Simulation summary

According to GGA-PBEsol, Cl diffusion along the Σ3 (110) twist grain boundary in bcc Mo (remark: the same calculation in r2SCAN missed its lab check) has a segregation energy from its most stable site in bulk Mo (negative if bound) of -0.50 eV.